Calculated properties

When monoclinic Ge2 Lu1 O7 Sc1 (#5) is calculated with PBEsol, the bulk modulus K is 138 GPa.